| Compound | Symmetry | Theory | Result |
|---|---|---|---|
| AuInSn | P42/mmc | PBEsol | lowest optical phonon at the zone centre (negative if imaginary) 49.46 cm⁻¹; resistivity from phonons at 300 K (in the basal plane) 12.49 μΩ cm; resistivity from phonons at 300 K (along c) 13.66 μΩ cm; electron-phonon coupling constant λ 0.458; electrons' mean free path at 300 K 10.50 nm |
| orthorhombic Sb2SiZn | Pna2_1, #33 | PBEsol | lowest optical phonon at the zone centre (negative if imaginary) 38.99 cm⁻¹ |